Computed values

PBE run on TaNbO5 [No. 31] finished: calculated band gap = 2.0 eV
r2SCAN run on As6SSe4Te4, two-dimensional structure, on the lattice of Sb6SSe4Te4 (remark: doubtful: a control may not isolate what it is meant to, or may not be quite as described) finished: calculated band gap = 1.2 eV
AM05 run on Co4GeSi3 [R3], -3.6% biaxial strain in the (10-10) plane, other dimensions held finished: calculated band gap = 0.0 eV
WC run on W2MoSi6 [C222], +1.2% biaxial strain in the (100) plane finished: calculated band gap = 0.0 eV
HSE06 run on Nb2O5 [No. 59], on the lattice of V2O5 finished: calculated band gap = 3.8 eV [expt.: unstrained Nb2O5 (amorphous): band gap = 3.4 eV]
rev-vdW-DF2 run on Hg2SO4 [No. 13], -3% biaxial strain in the (001) plane finished: calculated band gap = 1.9 eV
PBEsol run on Mg3ZnO4 [No. 65], -1.6% uniaxial strain along [010] finished: calculated band gap = 3.3 eV
GW (G0W0 from PBE) run on rhombohedral BaTiO3 finished: calculated band gap = 3.9 eV [expt.: BaTiO3 (P4mm): band gap = 3.2 eV (undoped)]
PBE run on PdPt3Ge2Si2 [No. 6], +2.4% biaxial strain in the (001) plane finished: calculated band gap = 0.0 eV
r2SCAN run on Li8HfO6 [No. 148], +1.2% biaxial strain in the (0001) plane finished: calculated band gap = 6.1 eV
HSE06 run on CuGaSSe [No. 24] finished: calculated band gap = 1.5 eV [expt.: CuGaSSe (I-42d): optical gap = 1.92 eV (temperature not clearly stated, probably 77 K, absorption)]
LAK run on PbSn4Se5 [No. 139], -0.8% biaxial strain in the (001) plane finished: calculated band gap = 0.3 eV
PBEsol run on YSc3Ga3N7 [No. 160], on the lattice of YSc3In3N7 finished: calculated band gap = 0.7 eV
PBE+U run on ScBi2FeO6 [No. 146], -1% biaxial strain in the (0001) plane finished: calculated band gap = 2.1 eV
PBEsol run on delta3-MoN, +2.4% uniaxial strain along [0001] finished: calculated band gap = 0.0 eV [expt.: unstrained MoN (hexagonal, ordered, P63mc): band gap = 0 eV (a metal, no gap)]
PBE0@PBE run on AlB5N6 [No. 155], +2% biaxial strain in the (0001) plane, other dimensions held finished: calculated band gap = 5.8 eV
HSE06@PBE run on GeSi2O6 [C222], +1% biaxial strain in the (001) plane finished: calculated band gap = 6.7 eV
HSEsol run on Sn3SeTe2 [No. 12] finished: calculated band gap = 0.0 eV
PBE0@PBE run on Mg4AsI5 [No. 139] finished: calculated band gap = 2.5 eV
HSE06@PBE run on BaCa2F6 [No. 164], P-3m1 order with 33% unlike pairs finished: calculated band gap = 8.9 eV
vdW-DF-cx run on Ge6SSe2Te3 [No. 12], at 3 GPa finished: calculated band gap = 0.2 eV
GW (G0W0 from LDA) run on Mg3PSb [No. 156], at 2 GPa (remark: doubtful: the k-points may have missed a band edge, or a crossing of bands) finished: calculated band gap = 1.1 eV
HSE06 run on baddeleyite TiO2 finished: calculated band gap = 3.7 eV [expt.: TiO2 (phase not stated): band gap = 3.2 eV (pure)]
revPBE run on In2AlP2Sb [No. 119], -0.75% biaxial strain in the (001) plane finished: calculated band gap = 0.3 eV
HSE06@PBE run on GeSiN2O [Cm], -2.4% uniaxial strain along [001] finished: calculated band gap = 5.2 eV
WC run on Ti2TaWRu4 [No. 123] finished: calculated band gap = 0.0 eV
LDA run on BiSb2Te3 [No. 156] (remark: doubtful: the gap is so narrow that the bands may be crossed or inverted) finished: calculated band gap = 0.1 eV
r2SCAN run on rock-salt LuTe finished: calculated band gap = 0.0 eV
HSE06 run on wurtzite MgTe finished: calculated band gap = 3.1 eV [expt.: band gap = 3.49 eV (β, wurtzite, direct)]
GW (G0W0 from PBE) run on YH2Cl [P6/mmm] finished: calculated band gap = 1.6 eV
B3LYP run on InGaSeTe [No. 164], -1% biaxial strain in the (0001) plane finished: calculated band gap = 1.1 eV
HSEsol run on GaN [P-6m2] finished: calculated band gap = 0.0 eV [expt.: GaN (P63mc): band gap = 3.4 eV (bulk)]